Calculations on δ-TaN (space group Fm-3m) with PET-OMat-S (machine-learned potential) yield an isotropic aggregate V$_P$ of 5.130 km s⁻¹, an aggregate shear-wave velocity V$_S$ of 2.214 km s⁻¹ and a θ$_D$ from elastic constants of 337.1 K.